Simulation summary

Formula  Space group  Case  Functional  Remark  Result
MoNb₁₀  C2/m  at 8 GPa  DFT (PBEsol)  -  density of electronic states g(E) within roughly 0.4 eV on either side of the Fermi level 1.216 states/eV per atom
AlIn₂N₃  P3m1  +1% uniaxial deformation along [0001]  LAK  -  electron band mass 0.13 m_0
Sn₂Cu₃Co₃  Pmmm  -2% uniaxial deformation along [010]  DFT (PBEsol)  -  longest Sn bond length in the first coordination shell 2.648 Å; mean strain normal to the load axis 0.757 %
ordered Ba₀.₅Sr₀.₅Ni₃  R-3m  at 2 GPa  DFT (r2SCAN)  -  length of lattice vector a 4.035 Å; length of lattice vector c 30.85 Å; ρ 6.611 g cm⁻³; mean nearest-neighbour (NN) spacing 2.465 Å; shortest bond length from Sr to its first coordination sphere 2.788 Å; longest Sr bond length in the first coordination shell 2.788 Å
C₇H₆FN₃O₄S₂  P1  under biaxial strain of +2.4% in the (001) plane  r2SCAN+D3(BJ)  doubtful  electron band mass 6.69 m_0
Al₄CuIr₃La₂  P-4m2  -  hybrid DFT (HSE06)  -  calculated bandgap 0.00 eV
Cr3Pd  Pm-3n  on the lattice of V3Pd  SCAN+rVV10  -  calculated bandgap 0.00 eV
Ni₇LaO₁₂  Im-3  at the lattice parameters of LuNi₇O₁₂  DFT (r2SCAN)  -  mean nearest-neighbour (NN) spacing 1.896 Å; average of the 12 shortest interatomic distances from the La site 2.577 Å
cubic double perovskite lead scandium niobate  -  -  hybrid DFT (HSE06)  -  electron band mass 0.28 m_0
Ba4Au2SbP  P2/m  -  DFT (r2SCAN)  -  G_Hill 13.27 GPa; VRH Young's modulus 33.82 GPa; ν_VRH 0.274; v_L (polycrystal) 2.704 km s⁻¹; v_t (polycrystal) 1.509 km s⁻¹
Ti₃GeO  Pm-3m  -  DFT (PBEsol)  -  cell volume per atom 13.3 Å3/atom
AlPtYGe  Cmcm  -  DFT (PBEsol)  -  cell volume per atom 19.0 Å3/atom
In3GaAl2As6  Cm  -  hybrid DFT (HSE06)  -  length of lattice vector a 13.79 Å; cell length b 4.156 Å; length of lattice vector c 11.78 Å; ρ 4.992 g cm⁻³; mean nearest-neighbour (NN) spacing 2.499 Å; angle between the a and c axes of the conventional cell 115.3 °
ZnPt₄Fe  P4/mmm  under biaxial strain of -4.5% in the (001) plane  hybrid DFT (HSE06)  -  calculated bandgap 0.00 eV
FeCoNi4  Pmmm  -  MEAM (force field)  -  bulk modulus B 188 GPa
Sc₂O  P6₃mc  -  DFT (PBEsol)  -  calculated bandgap 0.00 eV